Simulation summary

Crystal, Symmetry, System, Theory, Remark, Result, observed
Fe3Co2Pd2, R3m, -, EAM (force field), -, elastic constant C44 44.58 GPa; Poisson's ratio (Hill average) 0.359; longitudinal speed of sound in a polycrystal 4.904 km/s; transverse speed of sound in a polycrystal 2.297 km/s; elastic Debye temperature 331.4 K, -
β-silicon carbide, -, +3.6% shear strain between [001] and [110], GFN1-xTB (tight binding), -, calculated band gap 1.8 eV, "unstrained SiC (3C, F-43m): band gap = 2.2 eV (298 K)"
HfTi3O8, Cm, -, GGA-PBEsol, -, hole mass (harmonic mean over directions) 1.359 m_e, -
Ca3ZnCu2O6, P2/m, -, r²SCAN, -, volume 12 Å³ per atom, -
Rb5Fe2CrO6, I-42d, -, PBE+U, -, energy of formation -1.6 eV per atom, -
Mo4MnFeB4, P4/m, -, GGA-PBEsol, -, net moment 0.4 μB per atom, -
SnGeSSe, -, "free-standing 2D crystal, +2% uniaxial strain along a shortest lattice vector", WC, -, mean electron mass 0.16 electron masses, -
Pb2MgMoO6, I4/m, -, LAK, -, calculated smallest direct gap 2.422 eV, -
MgZnF4, Cmmm, -, AM05, doubtful, hole mass (harmonic mean over directions) 2.072 m_e, -
Ni3AgIn6, P3m1, -2.4% biaxial strain in the (11-20) plane, PET-MAD-S 1.6 (machine-learned potential), -, "energy relative to the unstrained cell 11.45 meV/atom; mean in-plane stress, positive in tension -4.359 GPa", -
Y5Bi3, P6_3/mcm, -, GGA-PBEsol, -, density of states within about 0.4 eV of the Fermi level 0.762 states/eV per atom, -
SnGeRhVTe6, -, "free-standing 2D crystal, +4.8% biaxial strain in its plane", HSE, -, net moment 0.2 μB per atom, -
W3MoO12, I4mm, +1.2% biaxial strain in the (001) plane, PW91, doubtful: the gap is so narrow that the bands may be inverted, hole mass (harmonic mean over directions) 1.671 m_e, -
Mg2CdZnO4, C2/m, -1% biaxial strain in the (100) plane, r²SCAN, -, calculated band gap 1.5 eV, -
Pd3Ag2Cu7, P-4m2, -, PET-OMat-S (machine-learned potential), -, volume 14 Å³ per atom, -
In7P4As3, Cm, +1.2% biaxial strain in the (001) plane, PBEsol+D3(BJ), -, "energy relative to the unstrained cell 2.947 meV/atom; mean in-plane stress, positive in tension 1.484 GPa", -
hexagonal dicobalt germanide, P6_3/mmc, at 10 GPa, LDA, -, density of states within about 0.2 eV of the Fermi level 1.018 states/eV per atom, -
NbIrCo2, P4/mmm, -, LDA, -, lowest optical phonon at the zone centre (negative if imaginary) 150.7 cm⁻¹, -
MnFeCo6, P4/mmm, -, SevenNet-l3i5 (machine-learned potential), -, lowest optical phonon at the zone centre (negative if imaginary) 88.34 cm⁻¹, -
RhCu2Al6, C2/m, -2% uniaxial strain along [100], PET-OMat-S (machine-learned potential), -, "energy relative to the unstrained cell 2.544 meV/atom; uniaxial stress, positive in tension -2.481 GPa", -
strontiofluorite (strontium fluoride), -, -2% biaxial strain in the (110) plane, GGA-PBEsol, -, lowest optical phonon at the zone centre (negative if imaginary) 216.6 cm⁻¹; mean electronic relative permittivity 2.299; long-wavelength refractive index (mean over directions) 1.516, "unstrained SrF2 (Fm-3m): refractive index = 1.459 (at 300 nm); unstrained SrF2 (fluorite, Fm-3m): electronic permittivity = 2.08"
TaCu, P-6m2, -, GGA-PBE, -, energy of formation 0.3 eV per atom, -
WCrS2Se2, P3m1, +2.25% shear strain between [11-20] and [0001], rev-vdW-DF2, -, mean distance to the nearest neighbour 2.402 Å; shortest distance from S to its first shell of neighbours 2.314 Å; longest distance from S to its first shell of neighbours 2.413 Å, -
Ta2WMo2, Fmmm, -0.8% uniaxial strain along [001], GGA-PBEsol, -, "density of states within about 0.2 eV of the Fermi level 0.547 states/eV per atom; energy relative to the unstrained cell 0.876 meV/atom; uniaxial stress, positive in tension -2.162 GPa", -